CaGeIn4Se8 in R3m | r2SCAN+D3(BJ) | theoretical bandgap: 0.00 eV
Y2InSi in Amm2 | hybrid DFT (HSE06) | theoretical bandgap: 0.00 eV
Y4RuAg3 in P4/mmm | r2SCAN+rVV10 | mean atomic volume: 22.4 Å3/atom
ScRh2NiB in P4/mmm | DFT (LDA) | density of states within about 0.2 eV of the Fermi energy: 0.058 states/eV per atom
FeSi-type ruthenium monosilicide in P2_13, uniaxial [110] strain of -0.5% | DFT-PBEsol | strain energy per atom: 0.306 meV atom⁻¹ | uniaxial stress (tension positive): -1.516 GPa
CdB2SiO6 in R-3, on the lattice of CdB2GeO6 | DFT (r2SCAN) | static dielectric constant ε0: 10.6
In3Al2P3Sb2 in R3m, lattice fixed to that of In3Al2As3Sb2 | hybrid DFT (HSE06) | theoretical bandgap: 0.00 eV
Nb2WAl3 in R-3m | SevenNet-l3i5 (machine-learned potential) | lowest zone-center optical phonon frequency (negative if imaginary): 85.89 cm^-1
PtGe2 in Fm-3m | HSE03 (remark: without LO-TO splitting) | ω_max(Γ): 173 cm^-1
Ti2Ru2NiCuAl2 in P-4m2 | SevenNet-l3i5 (machine-learned potential) | bulk modulus B0: 184 GPa
nickel metasilicate in R-3, uniaxial [0001] strain of -0.75% | TASK | total magnetic moment per atom: 0.40 μB per atom
Ca2ZnPAs in Cmc2_1 | MACE-MPA-0 (machine-learned potential) | mean atomic volume: 23.1 Å3/atom
Be4S3O in Cm | DFT-PBEsol | average high-frequency dielectric constant: 5.218 | long-wavelength index of refraction (isotropic average): 2.284
CuAgHgGeS4 in I-4 | hybrid DFT (HSE06) | reciprocal of the direction-averaged inverse hole effective mass: 0.363 m_0 | energy of mixing ΔE_mix (reference states: Cu2HgGeS4 and Ag2HgGeS4, both in space group I-42m): 3.981 meV atom⁻¹
RbSnTe2F in P2_1/m | SCAN+rVV10 | theoretical bandgap: 0.00 eV
SrAg2Y in Fm-3m | DFT-PBEsol | ΔHf: -0.21 eV per atom
Bi4S3OCl4 in P3m1 | r2SCAN+rVV10 | mean atomic volume: 27.0 Å3/atom
Ag2InGaSe4 in I-42m | DFT (LDA) | ΔHf: -0.36 eV per atom
Ga3BN2P2 in P-4m2, lattice fixed to that of Al3BN2P2 | rev-vdW-DF2 | theoretical direct band gap: 0.342 eV
CaYIrRh3 in R3m | DFT (r2SCAN) | a-axis length: 5.314 Å | unit-cell edge length c: 12.95 Å | crystal density: 9.904 g/cm3 | average nearest-neighbor distance ⟨dNN⟩: 2.798 Å | shortest Ir–neighbor distance in the first coordination shell: 2.648 Å | longest Ir–neighbour distance in the first coordination sphere: 2.649 Å
TiPt2S2Se4 in Cm | r2SCAN+D3(BJ) (remark: without LO-TO splitting) | ω_max(Γ): 396 cm^-1
B2 NiAl in Pm-3m, +2% uniaxial strain along [110] | DFT (r2SCAN) | lowest zone-center optical phonon frequency (negative if imaginary): 290.1 cm^-1
Ti3Mo in P4/nmm | MACE-MPA-0 (machine-learned potential) | mean atomic volume: 16.8 Å3/atom
SrGeSSe in P4/mmm | DFT-PBEsol (remark: doubtful) | average high-frequency dielectric constant: 17.75 | long-wavelength index of refraction (isotropic average): 4.213
Hf8Rh2AgAu in I4/mmm, ε_biax = -1% in the (110) plane | DFT-PBEsol | lowest zone-center optical phonon frequency (negative if imaginary): 59.35 cm^-1
Nb2V4N3 in C2 | optB88-vdW | density of states within about 0.4 eV of the Fermi energy: 0.612 states/eV per atom
Zr2SSeTe2 in P3m1 | rVV10 (remark: without LO-TO splitting) | ω_max(Γ): 273 cm^-1
Cd3ZnSe3Te in Pm, -2.4% biaxial strain in the (010) plane | DFT-PBEsol | mean atomic volume: 27.4 Å3/atom
MoNAs in Cmc2_1 | hybrid DFT (HSE06) | density of states within about 0.2 eV of the Fermi energy: 0.064 states/eV per atom
cubic perovskite yttrium orthoaluminate in Pm-3m | MS2 | theoretical bandgap: 3.19 eV
MgY3C in Pm-3m, +3% strain along [110], no Poisson relaxation | DFT-PBEsol | lowest zone-center optical phonon frequency (negative if imaginary): 92.68 cm^-1
ScAgCuIn in F-43m | SG4 | mean atomic volume: 17.3 Å3/atom